Calculated properties

| Crystal | Symmetry | System | Functional | Mean surface excess energy per unit area [J/m²] | Mean direction-averaged surface stress (tensile positive) [N/m] |
|---|---|---|---|---|---|
| Ga5Pd | I4/mcm | (110) surface, terminated by Ga over PdGa and, on the other side, terminated by 2 Ga over Ga | r2SCAN | 0.70 | 1.6 |
| AsBSi2 | I-42d | (001) surface, terminated by a half layer of BAs over 2 Si | r2SCAN | 1.73 | 1.8 |
| Al3Ga2O8 | C2/m | (001) surface, terminated by Al over Ga and, on the other side, terminated by Ga over 4 O | r2SCAN | 1.22 | -2.4 |
| Cu2Ge2Sm | I4/mmm | (101) surface, terminated by Sm over Cu and, on the other side, terminated by Cu over Ge | r2SCAN | 1.50 | 0.8 |
| ordered CuGaSe1.5S0.5 | C2 | (001) surface, terminated by Se over Ga and, on the other side, terminated by Cu over Se | r2SCAN | 0.49 | 0.0 |
| AlAu4La2Zn3 | P-4m2 | (100) surface, terminated by LaAu2ZnAl over LaAu2Zn2 and, on the other side, terminated by LaAu2Zn2 over LaAu2ZnAl | r2SCAN | 1.08 | 0.9 |
| AlCTa2 MAX phase | P63/mmc | (10-11) surface, terminated by C over Al and, on the other side, terminated by Al over Ta | r2SCAN | 2.60 | 1.6 |
| Zn2GeSiN4 | I-4 | (001) surface, ending in half a plane of ZnGe over 2 N | r2SCAN | 3.14 | 0.8 |